DFT results

Formula; Space group; Case; Functional; Remark; Result
hydroxylated monoclinic ZrO2(-111), with 4.5 bridging OH per nm²; -; trimethoxy(propyl)silane adsorbed, 1.33 nm² cell; rev-vdW-DF2//r²SCAN+rVV10; "not checked against measurements; includes a rearrangement of the surface"; molecular adsorption energy (negative if bound) -1.83 eV
Cd1 Te1; F-43m, #216; tensile loading in the [110] direction, uniaxial stress state; DFT-r2SCAN; -; "strain energy (at 26.2% tensile strain) 172.3 meV/atom; strain energy (at 27.5% tensile strain) 182.3 meV/atom"
low-density non-crystalline InGaZnO4 (mass density 5.53 g/cm³); -; "O atom (neighbours Ga at 1.82 Å (which has 4 O), Ga at 1.89 Å (3 O), In at 2.06 Å (5 O); 3.01 Å from the defect) at an O vacancy (charge 0; the missing O was bonded to 2 In, 1 Ga and 1 Zn; nearest metals Ga at 1.4 Å, Zn at 1.6 Å, In at 2.5 Å, In at 2.9 Å and Ga at 3.1 Å), broadened by 1 eV, energy scale aligned to the experimental peak of ZnO"; r²SCAN with a full core hole; "not checked against measurements; a learned potential made the glass"; "peak cross-section of the O K-edge absorption (1st of 2 peaks) 1.02 Mb; peak cross-section of the O K-edge absorption (2nd of 2 peaks) 0.40 Mb"
C1 W1; P-6m2, #187; free-standing (0001) nanofilm (thickness 2.98 nm), 21 atomic layers, W-terminated on both sides, T = 300 K, transport along [11-20], projected onto atomic spheres; DFT-r2SCAN; -; "share of the ballistic conductance (layer 7 from the top, W) 5.8 %; share of the ballistic conductance (layer 8 from the top, C) 1.0 %; share of the ballistic conductance (layer 9 from the top, W) 6.0 %; share of the ballistic conductance (layer 10 from the top, C) 1.1 %; share of the ballistic conductance (layer 11 from the top, W) 6.2 %"
Al(CH3)2Cl* → Al(CH3)Cl* + CH3* on Ni(111); -; -; optB88-vdW//rev-vdW-DF2; "this method puts whole depositions too far uphill; a bond is so stretched that an adsorbate may be little more than its pieces; a pose with a barely broken bond is lower"; reaction energy (each species adsorbed separately) -0.44 eV
*NH2 → *NH + *H on C54-TiSi2(111) (Si-terminated); -; -; harmonic transition-state theory on r²SCAN+rVV10//rev-vdW-DF2; the same calculation in rev-vdW-DF2 missed its lab check on barriers; "log10 of the forward rate constant in s⁻¹ (200 °C) 2.1; log10 of the forward rate constant in s⁻¹ (300 °C) 4.0; log10 of the forward rate constant in s⁻¹ (400 °C) 5.4; log10 of the backward rate constant in s⁻¹ (300 °C, per site at unit coverages) 4.0"
monoclinic HfO2; P2_1/c, #14; Ni-for-Hf substitution (Ni_Hf), ground-state structure at each charge state q; DD-r²SCAN; "the spin is unsure; the supercell may bias an open shell's anisotropy; not checked against measurements"; "slope of the formation energy with tensile biaxial strain in the (001) plane (charge -1, Fermi level at the valence band top) 75 meV/%; slope of the formation energy with tensile strain under uniaxial stress along [100] (charge -1, Fermi level at the valence band top) -34 meV/%"
gas-phase dissociative electron attachment e⁻ + AsH2(NHMe) → AsH2 + NHMe⁻; -; -; B2GP-PLYP-D3(BJ)//ωB97X-D3(BJ); not checked against measurements; thermochemical threshold energy at 0 K 2.14 eV